DFT results

Calculations on Sr2CaPd3As4 (P-4m2) with r2SCAN yield a hyperbolic bandwidth of 0.00 eV and a mean imaginary dielectric constant ε₂ due to interband transitions at wavelengths of 800 to 2500 nm of 25. With r2SCAN, we obtain for Ag3Y2La3 (Immm) a hyperbolic bandwidth of 0.00 eV and a mean imaginary dielectric constant ε₂ due to interband transitions at wavelengths of 800 to 2500 nm of 35.